Crystal; Space group; Case; Functional; Remark; Result; lab value
HgZn6Se7; R3m; -; r2SCAN; -; calculated band gap Eg 0.80 eV; -
cubic H8P2ClF; F-43m, no. 216; -; PET-MAD-S 1.6+D3(BJ) (machine-learned potential); without LO-TO splitting; top zone-centre optical mode 2392 cm-1; -
orthorhombic NbCo; Pnma, no. 62; -; HISS; -; cell volume per atom 13.6 Å3/atom; -
orthorhombic VPd3; Fmmm, no. 69; +2% biaxial strain parallel to (001), zero out-of-plane strain; MEAM (force field); -; "E_strained − E_unstrained 14.93 meV per atom; average in-plane stress (tensile positive) 7.839 GPa"; -
trigonal SrWF6; P312, no. 149; -; vdW-DF-cx; -; E_f -3.00 eV per atom; -
monoclinic C7H8Cl2O4; C2, no. 5; pressurized to 2 GPa; TASK; doubtful; electron effective mass m* 5.31 m0; -
MgZn5Se6; R32; -; HSE06; -; "E_onset (α = 10 μm⁻¹) 3.346 eV; power reflection coefficient at 589 nm 20.52 %; n(589 nm) 2.654; extinction coefficient at 589 nm 0.063; n(193 nm) 2.103; extinction coefficient at 193 nm 2.039"; -
cubic LiHfRhGe; F-43m, no. 216; -; r2SCAN; -; min. optical phonon freq. at Γ (imag. as negative) 169.0 cm-1; -
hexagonal Co2Sn3; P63/mmc, no. 194; -; PET-OMat-S (machine-learned potential); -; "VRH shear modulus G 38.32 GPa; VRH Young's modulus 101.5 GPa; elastic stiffness c11 132.2 GPa; elastic stiffness c12 74.00 GPa; elastic stiffness c13 80.62 GPa; elastic stiffness c33 130.2 GPa"; -
monoclinic Sr4Bi3SbO14; C2/m, no. 12; -; r2SCAN; -; cell volume per atom 14.9 Å3/atom; -
AgRbSn2O3; R-3m; -; PBEsol; -; calculated direct gap Eg,dir 0.622 eV; -
WTa2S2Se2Te2; P3m1; -; r2SCAN; doubtful: it includes the strain energy of another functional's geometry; E_f -0.63 eV per atom; -
hexagonal LaSeH; P-6m2, no. 187; -; MACE-MPA-0+D3(BJ) (machine-learned potential); -; bulk modulus B0 82 GPa; -
orthorhombic InAl2Sb3; Imm2, no. 44; -; r2SCAN+D3(BJ); -; calculated band gap Eg 1.26 eV; -
Fe7Ni2; P-31m; -; MEAM (force field); -; "VRH shear modulus G 50.75 GPa; VRH Young's modulus 138.8 GPa; elastic stiffness c11 268.4 GPa; elastic stiffness c12 138.4 GPa; elastic stiffness c13 117.5 GPa; elastic stiffness c33 283.1 GPa"; -
Mg2Cd3Se5; I-4m2; -; r2SCAN+D4; -; cell volume per atom 27.5 Å3/atom; -
tetragonal La3Au2; P4/mbm, no. 127; -; PBEsol; -; E_f -0.62 eV per atom; -
tetragonal Mo4VN4; I4/m, no. 87; -; r2SCAN+SOC; -; cell volume per atom 10.4 Å3/atom; -
NaInTiF6; P312; -; PBEsol; -; "min. optical phonon freq. at Γ (imag. as negative) 44.92 cm-1; mean high-frequency relative permittivity 2.806; orientationally averaged refractive index in the long-wavelength limit 1.675"; -
rhombohedral Na4ZnAs2; R-3m, no. 166; -; r2SCAN; -; cell volume per atom 26.6 Å3/atom; -
L10 NiPt; P4/mmm, no. 123; +2.4% (100) biaxial strain; r2SCAN-L; -; cell volume per atom 13.8 Å3/atom; -
Ti2MoRh; Fm-3m; -; HSE06; -; "mean density of states in a window of roughly ±0.2 eV centred on EF 0.597 states/eV per atom; mean magnitude of the group velocity on the Fermi surface 4.924 10⁵ m/s"; -
Pt4Ni3Sn; I4/mmm; no spin; r2SCAN; -; "mean density of states in a window of roughly ±0.4 eV centred on EF 1.317 states/eV per atom; relative energy E_rel (FM-initialized state taken as zero) 107.2 meV per Ni atom"; -
monoclinic Sr2SiS4; P21/m, no. 11; -; PET-OMat-S (machine-learned potential); -; cell volume per atom 25.1 Å3/atom; -
1T-VTe2; P-3m1, no. 164; ε_[0001] = +0.5%, uniaxial; rev-vdW-DF2; -; ⟨ε⊥⟩ -0.114 %; -
tetragonal AgNbWO6; P-421m, no. 113; -; LDA; doubtful; mh* (harmonic average over directions) 3.269 m0; -
rhombohedral RbPrSe2; R-3m, no. 166; +0.8% (10-10) biaxial strain; MACE-MPA-0 (machine-learned potential); -; "E_strained − E_unstrained 0.907 meV per atom; average in-plane stress (tensile positive) 0.531 GPa"; -
orthorhombic YScO3; Pnma, no. 62; ε_[100] = +1%, uniaxial; DD-PBE0; -; calculated band gap Eg 6.57 eV; YScO3 (phase not stated): band gap = 5.8 eV (film, co-sputtered on Ge)
Cu6SiO8; F-43m; -; SevenNet-0 (machine-learned potential); -; "elastic stiffness c11 -1.68 GPa; elastic stiffness c12 33.01 GPa; elastic stiffness c44 -5.76 GPa"; -
Rh2NiSe6; C2/m; -; PBEsol; -; calculated band gap Eg 0.00 eV; -
orthorhombic CuSiO3; Pmma, no. 51; -; HSE06+D3(BJ); not the ground state; max. atomic spin moment ms 0.752 μB; -
monoclinic Ba3Ag2P4; C2/m, no. 12; -; HSE06; -; min. optical phonon freq. at Γ (imag. as negative) 20.01 cm-1; -